Computed values

crystal	symmetry	system	functional	remark	defect formation energy [eV]
monoclinic Ba$_{2}$SrPd$_{9}$	C2/m, #12	neutral barium self-interstitial, 36-atom host supercell, chemical potentials taken from the elemental phases	DFT-HSE06	doubtful: it includes the strain energy of another functional's geometry	1.2